First-principles data

optB88-vdW//rev-vdW-DF2 gives the reaction Ir(CH2CHCH2)(CO)3(g) + 3 (CH3)2NNH2(g) → Ir(s) + 3 CH3NCH2(g) + 3 HCN(g) + 3 CO(g) + 11/2 H2(g) (remark: this method missed its lab check, putting depositions too far uphill) a reaction energy (electronic) of 6.81 eV, a Gibbs free energy change at 200 °C for gaseous reactants and products each at 1 bar of -1.96 eV, a Gibbs free energy change at 300 °C for gaseous reactants and products each at 1 bar of -3.44 eV and a Gibbs free energy change at 400 °C for gaseous reactants and products each at 1 bar of -4.93 eV. rev-vdW-DF2 predicts that the reaction Ru(C6H6)(chd)(g) + AlH(CH3)2(g) → RuAl(s) + 2 C6H6(g) + 1/2 H2(g) + 2 CH4(g) (chd: 1,3-cyclohexadiene) (remark: this method missed its lab check, putting depositions too far uphill) has a reaction energy (electronic) of -4.09 eV, a Gibbs free energy change at 200 °C for gaseous reactants and products each at 1 bar of -5.40 eV, a Gibbs free energy change at 300 °C for gaseous reactants and products each at 1 bar of -5.67 eV and a Gibbs free energy change at 400 °C for gaseous reactants and products each at 1 bar of -5.93 eV. RPBE//rev-vdW-DF2 gives the reaction Ru(CH2CHCHCH2)(PhEt)(g) + 4 HCHO(g) → Ru(s) + 6 C2H2(g) + 4 CO(g) + 6 H2(g) (PhEt: ethylbenzene) (remark: this method missed its lab check, putting depositions too far uphill) a reaction energy (electronic) of 13.99 eV, a Gibbs free energy change at 200 °C for gaseous reactants and products each at 1 bar of 4.67 eV, a Gibbs free energy change at 300 °C for gaseous reactants and products each at 1 bar of 3.07 eV and a Gibbs free energy change at 400 °C for gaseous reactants and products each at 1 bar of 1.45 eV. rev-vdW-DF2 gives the reaction Ti(CH3)Cl3(g) + Si2Cl6(g) + 5 H2(g) → TiSi2(s) + CH4(g) + 9 HCl(g) (remark: this method missed its lab check, putting depositions too far uphill) a reaction energy (electronic) of 5.60 eV, a Gibbs free energy change at 200 °C for gaseous reactants and products each at 1 bar of 3.70 eV, a Gibbs free energy change at 300 °C for gaseous reactants and products each at 1 bar of 3.29 eV and a Gibbs free energy change at 400 °C for gaseous reactants and products each at 1 bar of 2.89 eV. r²SCAN+rVV10//rev-vdW-DF2 gives the reaction WH2Cp2(g) + 4/17 (CH3)3CNH2(g) → W(s) + 62/17 CH3CCH(g) + 2/17 N2(g) (remark: this method missed its lab check, putting depositions too far uphill) a reaction energy (electronic) of 5.29 eV, a Gibbs free energy change at 200 °C for gaseous reactants and products each at 1 bar of 2.72 eV, a Gibbs free energy change at 300 °C for gaseous reactants and products each at 1 bar of 2.21 eV and a Gibbs free energy change at 400 °C for gaseous reactants and products each at 1 bar of 1.70 eV. r²SCAN+rVV10//rev-vdW-DF2 gives the reaction Co(EtCp)2(g) + 14 O2(g) → Co(s) + 14 CO2(g) + 9 H2(g) (remark: this method missed its lab check, putting depositions too far uphill) a reaction energy (electronic) of -53.32 eV, a Gibbs free energy change at 200 °C for gaseous reactants and products each at 1 bar of -58.73 eV, a Gibbs free energy change at 300 °C for gaseous reactants and products each at 1 bar of -59.60 eV and a Gibbs free energy change at 400 °C for gaseous reactants and products each at 1 bar of -60.50 eV. r²SCAN+rVV10//rev-vdW-DF2 predicts that the overall deposition reaction MoF6(g) + 3/2 Si2H6(g) → Mo(s) + 3 SiF2(g) + 9/2 H2(g) (remark: this method missed its lab check, putting depositions too far uphill) has a reaction energy (electronic) of -1.21 eV, a Gibbs free energy change at 200 °C for gaseous reactants and products each at 1 bar of -4.69 eV, a Gibbs free energy change at 300 °C for gaseous reactants and products each at 1 bar of -5.35 eV and a Gibbs free energy change at 400 °C for gaseous reactants and products each at 1 bar of -6.01 eV. rev-vdW-DF2 gives the reaction ZrCpCl3(g) + 2 SiH3N(CH3)2(g) → ZrSi2(s) + CpH(g) + 2 CH3NCH2(g) + 2 H2(g) + 3 HCl(g) (remark: this method missed its lab check, putting depositions too far uphill) a reaction energy (electronic) of 6.13 eV, a Gibbs free energy change at 200 °C for gaseous reactants and products each at 1 bar of 2.72 eV, a Gibbs free energy change at 300 °C for gaseous reactants and products each at 1 bar of 2.10 eV and a Gibbs free energy change at 400 °C for gaseous reactants and products each at 1 bar of 1.48 eV. RPBE//rev-vdW-DF2 predicts that the reaction Pt(acac)2(g) → Pt(s) + 3 C2H2(g) + 4 CO(g) + 4 H2(g) (acac: acetylacetonate) (remark: this method missed its lab check, putting depositions too far uphill) has a reaction energy (electronic) of 10.72 eV, a Gibbs free energy change at 200 °C for gaseous reactants and products each at 1 bar of 2.24 eV, a Gibbs free energy change at 300 °C for gaseous reactants and products each at 1 bar of 0.77 eV and a Gibbs free energy change at 400 °C for gaseous reactants and products each at 1 bar of -0.71 eV. optB88-vdW//rev-vdW-DF2 predicts that the reaction 2 Ni(EtCp)2(g) + 3 [Al(CH3)2Cl]2(g) + 5/2 H2(g) → Ni2Al3(s) + 3 Al(CH3)Cl2(g) + 4 cyclo[C(CHCH3)CHCHCHCH](g) + 9 CH4(g) (remark: this method missed its lab check, putting depositions too far uphill) has a reaction energy (electronic) of -1.40 eV, a Gibbs free energy change at 200 °C for gaseous reactants and products each at 1 bar of -6.84 eV, a Gibbs free energy change at 300 °C for gaseous reactants and products each at 1 bar of -7.95 eV and a Gibbs free energy change at 400 °C for gaseous reactants and products each at 1 bar of -9.03 eV. optB88-vdW//rev-vdW-DF2 gives the reaction Rh(C2H4)2(acac)(g) + 47/6 O3(g) → Rh(s) + 9 CO2(g) + 15/2 H2O(g) (acac: acetylacetonate) (remark: this method missed its lab check, putting depositions too far uphill) a reaction energy (electronic) of -59.72 eV, a Gibbs free energy change at 200 °C for gaseous reactants and products each at 1 bar of -64.47 eV, a Gibbs free energy change at 300 °C for gaseous reactants and products each at 1 bar of -65.51 eV and a Gibbs free energy change at 400 °C for gaseous reactants and products each at 1 bar of -66.54 eV. rev-vdW-DF2 gives the reaction Zr(CH3O)(MeCp)2(CH3)(g) + 5/2 [AlI3]2(g) + 9/2 H2(g) → ZrAl3(s) + Al(MeCp)(g) + Al(CH3)I2(g) + cyclo[C(CH2)CHCHCHCH](g) + CO(g) + 13 HI(g) (remark: this method missed its lab check, putting depositions too far uphill) a reaction energy (electronic) of 19.46 eV, a Gibbs free energy change at 200 °C for gaseous reactants and products each at 1 bar of 11.94 eV, a Gibbs free energy change at 300 °C for gaseous reactants and products each at 1 bar of 10.60 eV and a Gibbs free energy change at 400 °C for gaseous reactants and products each at 1 bar of 9.27 eV. rev-vdW-DF2 gives the reaction Co(acac)2(g) + 4 SiH3Cl(g) → CoSi2(s) + 3/2 CH3CCC(CH3)O(g) + 2 SiCl2(g) + 5/2 CO(g) + 17/2 H2(g) (acac: acetylacetonate) (remark: this method missed its lab check, putting depositions too far uphill) a reaction energy (electronic) of 7.52 eV, a Gibbs free energy change at 200 °C for gaseous reactants and products each at 1 bar of 0.11 eV, a Gibbs free energy change at 300 °C for gaseous reactants and products each at 1 bar of -1.21 eV and a Gibbs free energy change at 400 °C for gaseous reactants and products each at 1 bar of -2.54 eV. optB88-vdW//rev-vdW-DF2 gives the reaction 13/2 ScSi(s) + ScCp3(g) → 15/2 ScH2(s) + 13/2 SiC(s) + 17/2 C(s) (remark: this method missed its lab check, putting depositions too far uphill) a reaction energy (electronic) of -9.42 eV, a Gibbs free energy change at 200 °C for gaseous reactants and products each at 1 bar of -8.66 eV, a Gibbs free energy change at 300 °C for gaseous reactants and products each at 1 bar of -8.22 eV and a Gibbs free energy change at 400 °C for gaseous reactants and products each at 1 bar of -7.78 eV. r²SCAN+rVV10//rev-vdW-DF2 gives the reaction NiCp(NO)(g) + 5 HCOOH(g) → Ni(s) + 10 CO(g) + 15/2 H2(g) + NO(g) (remark: this method missed its lab check, putting depositions too far uphill) a reaction energy (electronic) of 13.51 eV, a Gibbs free energy change at 200 °C for gaseous reactants and products each at 1 bar of 3.13 eV, a Gibbs free energy change at 300 °C for gaseous reactants and products each at 1 bar of 1.39 eV and a Gibbs free energy change at 400 °C for gaseous reactants and products each at 1 bar of -0.36 eV. r²SCAN+rVV10//rev-vdW-DF2 predicts that the reaction 17/8 Mo5Si3(s) + Mo(PF3)6(g) → 15/8 Mo3Si(s) + 6 MoP(s) + 9/2 SiF4(g) (remark: this method missed its lab check, putting depositions too far uphill) has a reaction energy (electronic) of -16.38 eV, a Gibbs free energy change at 200 °C for gaseous reactants and products each at 1 bar of -18.72 eV, a Gibbs free energy change at 300 °C for gaseous reactants and products each at 1 bar of -19.16 eV and a Gibbs free energy change at 400 °C for gaseous reactants and products each at 1 bar of -19.60 eV. RPBE//rev-vdW-DF2 gives the reaction 5 Ti(CH3)2Cp2(g) + 6 Si2Cl6(g) + 20 H2(g) → Ti5Si3(s) + 9 SiCl4(g) + 30 C2H4(g) (remark: this method missed its lab check, putting depositions too far uphill) a reaction energy (electronic) of -0.58 eV, a Gibbs free energy change at 200 °C for gaseous reactants and products each at 1 bar of -7.31 eV, a Gibbs free energy change at 300 °C for gaseous reactants and products each at 1 bar of -9.13 eV and a Gibbs free energy change at 400 °C for gaseous reactants and products each at 1 bar of -10.84 eV. r²SCAN+rVV10//rev-vdW-DF2 gives the reaction 2 Ni(iPr-amd)2(g) + 1/2 Si2Cl6(g) + 15/2 H2(g) → Ni2Si(s) + 4 CH3CH(CH3)NCHCH3(g) + 4 CH3CHCH2(g) + 3 HCl(g) + 4 NH3(g) (iPr-amd: N,N'-diisopropylacetamidinate) (remark: this method missed its lab check, putting depositions too far uphill) a reaction energy (electronic) of 0.17 eV, a Gibbs free energy change at 200 °C for gaseous reactants and products each at 1 bar of -4.76 eV, a Gibbs free energy change at 300 °C for gaseous reactants and products each at 1 bar of -5.87 eV and a Gibbs free energy change at 400 °C for gaseous reactants and products each at 1 bar of -6.94 eV.